Calculated properties

compound, system, functional, remark, result
the reaction H2* → 2 H* on Ir(211) precovered with 1.8 CH2CHCH2 per nm², 1.09 nm² cell, optB88-vdW//rev-vdW-DF2, the same calculation in rev-vdW-DF2 missed its lab check on clean surfaces' barriers; the saddle is mainly another motion than the bond's breaking, reverse activation barrier from the separately adsorbed products 1.54 eV; energy of the transition state relative to the gas-phase reactant 0.12 eV
reaction Rh(Me-amd)(CO)* → Rh(Me-amd)* + CO* on Si-terminated MnP-type RhSi(011) (axes b < a < c) precovered with 15.2 Si per nm², "1.58 nm² cell, Me-amd: N,N'-dimethylacetamidinate", rev-vdW-DF2, "this method missed its lab check on clean surfaces' barriers; the surface itself rearranges; the barrier may be far too high, as the path may not begin at the reactant's lowest pose", reverse activation barrier from the separately adsorbed products 0.29 eV
SiH3Cl* → SiH3* + Cl* on Co/Si-terminated CoSi(100) with 1.9 EtCp/nm² preadsorbed, cell cross-section 1.56 nm^2, optB88-vdW//rev-vdW-DF2, the same calculation in rev-vdW-DF2 missed its lab check on clean surfaces' barriers, reverse activation barrier from the separately adsorbed products 0.53 eV; energy of the transition state relative to the gas-phase reactant -1.25 eV
reaction H2O* + O* → 2 OH* on Ru/Si-terminated CsCl-type RuSi(110) precovered with 14.4 Si per nm², cell cross-section 0.97 nm^2, RPBE//rev-vdW-DF2, the surface itself rearranges; an adsorbed state may be short-lived, reverse activation barrier from the separately adsorbed products 1.18 eV
"SiH2Cl2* dissociation to SiH2Cl* + Cl* over I-precovered (5.9 nm⁻²), Si-terminated C54-TiSi2(111)", cell cross-section 1.36 nm^2, r2SCAN+rVV10//rev-vdW-DF2, the same calculation in rev-vdW-DF2 missed its lab check on clean surfaces' barriers; the surface itself rearranges; the layer has a lower arrangement that the search missed; counts from the reactant's rearranged layer; the saddle is mainly another motion than the bond's breaking, reverse activation barrier from the separately adsorbed products 1.05 eV
"dissociation of adsorbed SiH2Cl2 into adsorbed SiHCl2 and H on O-covered, Si-terminated tetragonal WSi2(112) (14.5 O nm⁻²)", cell cross-section 1.24 nm^2, optB88-vdW//rev-vdW-DF2, "the same calculation in rev-vdW-DF2 missed its lab check on clean surfaces' barriers; the surface itself rearranges; the layer rearranges into a higher form than its reference, and a lower one may exist; an adsorbed state may be short-lived; the layer rearranges into a lower form than its reference; the layer has a lower arrangement that the search missed; the barrier may be too high, as the path starts above the reactants' lowest state; may include a further rebuilding of the surface", reverse activation barrier from the separately adsorbed products 2.02 eV
reaction SiH2I2* → SiH2I* + I* on Si-terminated CoSi2(111) precovered with 2.7 Me-amd per nm², "1.49 nm² cell, Me-amd: N,N'-dimethylacetamidinate", RPBE//rev-vdW-DF2, "the layer rearranges into a lower form than its reference; an adsorbed state may be short-lived; the layer has a lower arrangement that the search missed; the barrier may be too low, as DFT didn't follow the whole path", reverse activation barrier from the separately adsorbed products 1.70 eV
SiH4* + Cl* → SiH3* + HCl* on Ni/Si-terminated NiSi(111) with 6.9 Cl/nm² precoverage, cell cross-section 1.16 nm^2, optB88-vdW//rev-vdW-DF2, the same calculation in rev-vdW-DF2 missed its lab check on clean surfaces' barriers; the surface itself rearranges; DFT didn't follow the whole path, reverse activation barrier from the separately adsorbed products 1.35 eV
reaction SiH3CH3* → SiH2CH3* + H* on Si-terminated Mo3Si(110) precovered with 7.4 CH3 per nm², cell cross-section 1.35 nm^2, RPBE//rev-vdW-DF2, "the layer rearranges into a lower form than its reference; the layer has a lower arrangement that the search missed; the layer rearranges into a higher form than its reference, and a lower one may exist", reverse activation barrier from the separately adsorbed products 0.79 eV
reaction Al(CH3)3* → Al(CH3)2* + CH3* on Al-terminated RuAl(100) precovered with 11.2 CO per nm², cell cross-section 1.07 nm^2, optB88-vdW//rev-vdW-DF2, "the same calculation in rev-vdW-DF2 missed its lab check on clean surfaces' barriers; the layer rearranges into a higher form than its reference, and a lower one may exist; an adsorbed state may be short-lived; the surface itself rearranges; the path may rise further; only an estimate, as no saddle converged", reverse activation barrier from the separately adsorbed products 2.38 eV
reaction Si2H6* → 2 SiH3* on Si-terminated PtSi(011) (axes b < a < c) precovered with 5.1 F per nm², cell cross-section 1.58 nm^2, optB88-vdW//rev-vdW-DF2, "the same calculation in rev-vdW-DF2 missed its lab check on clean surfaces' barriers; only an estimate, as no saddle converged", "reverse activation barrier from the separately adsorbed products 2.49 eV; energy of the transition state relative to the gas-phase reactant 1.56 eV; energy of the transition state less that on the clean surface, both relative to the gas 1.35 eV"
the reaction H2* → 2 H* on Ru(10-15) precovered with 2.4 acac per nm², "1.69 nm² cell, acac: acetylacetonate", rev-vdW-DF2, this method missed its lab check on clean surfaces' barriers, reverse activation barrier from the separately adsorbed products 0.65 eV; energy of the transition state relative to the gas-phase reactant -0.44 eV